Computed values

La3BiO (R-3m, #166), substitutional B on the O site (B_O), substituted fraction x = 1/7
functional: HSE06 hybrid DFT
remark: doubtful: it includes the strain energy of another functional's geometry
substitution energy: 5.26 eV